Calculated properties

* amorphous InGaZnO4 cooled from the melt at 3 K/ps, O atom (bonded to 1 In and 2 Ga; 3.35 Å from the defect) at an O vacancy (charge 0; the missing O was bonded to 3 In and 1 Zn; nearest metals Zn at 1.7 Å, In at 1.8 Å, In at 2.6 Å, In at 3.1 Å and In at 3.3 Å): HSE06 on r2SCAN geometries (remark: such values missed their lab check; a learned potential made the glass) quadrupole coupling C_Q of ¹⁷O 4.15 MHz
* amorphous In-Ga-Zn-O (In:Ga:Zn = 1:4:1), O atom (bonded to 3 Ga; 3.57 Å from the defect) at an O vacancy holding two H (charge +2; as one H on metal and a hydroxyl; the missing O was bonded to 1 In and 2 Ga; nearest metals Ga at 1.6 Å, Ga at 2.0 Å, In at 2.6 Å, Ga at 3.2 Å and Ga at 3.3 Å): HSE06 on r2SCAN geometries (remark: such values missed their lab check; a learned potential made the glass) quadrupole coupling C_Q of ¹⁷O 4.15 MHz
* gallium zinc oxide (amorphous, 1 Ga per 1 Zn), O atom (bonded to 1 Ga and 3 Zn; 3.24 Å from the defect) at an O vacancy holding one H (charge +1; as H on metal; the missing O was bonded to 2 Ga and 2 Zn; nearest metals Zn at 1.8 Å, Zn at 2.0 Å, Ga at 2.5 Å, Zn at 3.0 Å and Ga at 3.0 Å): HSE06 on r2SCAN geometries (remark: such values missed their lab check; a learned potential made the glass) quadrupole coupling C_Q of ¹⁷O 1.87 MHz
* amorphous In-Ga-Zn-O (In:Ga:Zn = 5:1:3), O atom (bonded to 4 In at 2.14 to 2.47 Å), defect-free, melt-quenched sample 4: r2SCAN meta-GGA (remark: such values missed their lab check; a learned potential made the glass) quadrupole coupling C_Q of ¹⁷O -3.48 MHz, field-gradient asymmetry η 0.87
* amorphous In-Ga-Zn-O (In:Ga:Zn = 2:2:1), O atom (neighbours Ga at 1.84 Å (which has 4 O), Ga at 1.87 Å (4 O), Ga at 1.88 Å (4 O); 2.75 Å from the defect) at interstitial H (charge -1; as H on metal; nearest metals Ga at 1.8 Å, Zn at 1.9 Å, In at 2.0 Å, Ga at 3.3 Å and Zn at 3.7 Å): HSE06 on r2SCAN geometries (remark: such values missed their lab check; a learned potential made the glass; usually not the lowest form at this charge) quadrupole coupling C_Q of ¹⁷O 5.49 MHz, field-gradient asymmetry η 0.10
* amorphous In-Ga-Zn-O (In:Ga:Zn = 2:1:2), O atom (bonded to 1 Ga and 3 Zn; 3.50 Å from the defect) at interstitial H (charge -1; as H on metal; nearest metals Zn at 1.6 Å, Zn at 1.7 Å, Ga at 2.8 Å, Zn at 3.3 Å and Ga at 3.3 Å): r2SCAN meta-GGA (remark: such values missed their lab check; a learned potential made the glass; usually not the lowest form at this charge) quadrupole coupling C_Q of ¹⁷O 4.00 MHz, field-gradient asymmetry η 0.36
* indium zinc oxide (amorphous, 1 In per 3 Zn), O atom (bonded to 2 In and 2 Zn; to 3 In and 2 Zn without the defect; 3.99 Å from the defect) at interstitial H (charge +1; as a hydroxyl; nearest metals Zn at 2.4 Å, Zn at 2.4 Å, Zn at 2.4 Å, In at 2.5 Å and In at 2.7 Å): r2SCAN meta-GGA (remark: such values missed their lab check; a learned potential made the glass; the sign means little, as η is near 1) quadrupole coupling C_Q of ¹⁷O 1.23 MHz, field-gradient asymmetry η 0.91
* amorphous Ga2O3, O atom (bonded to 3 Ga at 1.92 to 1.94 Å), defect-free, quenched sample 1: r2SCAN with semicore states (remark: such values missed their lab check; a learned potential made the glass) quadrupole coupling C_Q of ¹⁷O 5.89 MHz